Simulation summary

r2SCAN run on L10 NiPt, isolated Ru solute atom (remark: it replaces Ni) finished: heat of solution at saturation = 0.42 eV, change of volume = 3.7 Å³ per solute atom, solute moment = 1.4 μB